Q: What does DFT (r2SCAN) give for W₂Al₅ (P4/mbm)?
A: The PDOS(EF) of tungsten 5d orbitals per eV per atom of W is 0.81 and the PDOS(EF) of aluminum 3p orbitals per eV per atom of Al is 0.19.

Q: What does DFT (r2SCAN) give for Mg4Al3 (P63/m)?
A: The PDOS(EF) of aluminum 3p orbitals per eV per atom of Al is 0.48.